{"compound": "hydroxylated monoclinic HfO2(-111), with 2.3 terminal OH and 2.3 bridging OH per nm²", "system": "reaction O-H* + HfCl4 → O-HfCl3* + HCl at a full inhibitor layer of (dimethylamino)trimethylsilane (bound by SiMe3(NMe2) + H* → SiC3H9* + C2H7N; 3.1 per nm²), 1.31 nm² cell", "method": "ωB97M-V//r2SCAN+rVV10", "remark": "not checked against measurements; other bonds change too", "E(separated products) − E(separated reactants) [eV]": 0.41}
{"compound": "β-Si3N4(0001) with 6.0 OH and 6.0 NH per nm², carrying the product of O-H* + Mo(PhEt)2 → O-Mo(PhEt)(PhEt·H)*", "system": "reaction Mo(PhEt)(PhEt·H)* + H2 → MoH(PhEt)(PhEt·H)* + H* (with that H on an atom that held the fragment), 1.50 nm² cell, gas at 10 Pa", "method": "transition-state theory on ωB97M-V//r2SCAN+rVV10", "remark": "not checked against measurements; a lower path may exist; the reference surface relaxed to a lower form; the slab has a lower form; the surface rearranged as it relaxed", "Arrhenius activation energy for reaction from the adsorbed state (250 °C) [eV]": 1.07, "log10 of the surface reaction rate constant relative to the adsorbed state, k in s⁻¹, T = 250 °C": 0.5, "log10 of forward reaction events per site per second at 250 °C, disregarding the reverse reaction": -7.1}